First-principles data

compound & method & remark & E(substitutional Zn) − E(most stable Zn state there) [eV] & energy of substitutional Zn paired with an Ir-site vacancy, relative to the lowest-energy Zn state there [eV] \\
\hline
Zn diffusion in bulk Ir & RPBE & the same calculation in r2SCAN missed its lab check & 0.00 & 1.54 \\